First-principles data

an N dangling bond (backed by two Si and one Ga) with added H near the interface of Si3N4 on the polar faces of GaN, 1.1 Å into the amorphous Si3N4 from interface 1, the Ga face, (0001), of GaN against Si3N4
functional: r²SCAN
remark: one site in one model; a lower structure may be missing; a form with H as a separate proton is probably lower; not checked against measurements
H binding energy (positive if bound) relative to interstitial H 1.8 Å into amorphous Si3N4, Fermi level at the VBM of GaN: -1.63 eV